missing O atom with Cl added, near the boundary of amorphous La₂O₃ on amorphous SiO₂ (within non-crystalline La₂O₃, 0.5 Å from interface no. 1) was studied in HSE (remark: one site in one model; includes a wider rearrangement of the stack; its depth differs with its charge; this method missed its lab check), where its (+1/-1) charge transition level above the a-La₂O₃ VBM equals 3.14 eV.